DFT results

r2SCAN+rVV10 run on O vacancy near the interface of HfO₂ on SiO₂ on Si(001), 0.3 Å into the Si from interface 1, the upper (001) face of Si against SiO2, total charge 0, reaction: Si-Si + H2O → Si-OH + H-Si (remark: one path at one site in one model; not checked against measurements) finished: energy of the initial state relative to the neutral site alone and H2O in the gas = -1.84 eV, energy of the transition state relative to the neutral site alone and H2O in the gas = 1.39 eV, energy of the final state relative to the neutral site alone and H2O in the gas = -0.21 eV